DFT results

ZrSe2, nanosheet | hybrid DFT (HSE06) | calculated smallest valence-to-conduction band gap at the same k-point: 1.873 eV
Ni2TiBaSb2 (space group R3m), +1% axial strain in the [0001] direction | MACE-MPA-0 (machine-learned potential) | E_strained − E_unstrained: 0.567 meV per atom | uniaxial normal stress (compression negative): 0.786 GPa
InScY2N4 (space group Cm), (001) plane strained biaxially by -2% | DFT (r2SCAN) | εs: 45
Zn3HgSe2Te2 (space group Pmm2), +0.5% axial strain in the [100] direction | DFT-PBEsol (remark: without LO-TO splitting) | ω_max(Γ): 209 cm^-1